| formula | space group | system | method | result |
|---|---|---|---|---|
| Co2PdNi | I-4m2 | neutral Co vacancy (site 2 of 2), 32-atom cell | r2SCAN meta-GGA | mean outward NN displacement Δr around the defect -0.019 Å; largest displacement of a host atom 0.049 Å |
| CaAgF3 | #161 | - | r2SCAN meta-GGA | m_e* 0.57 m_0 |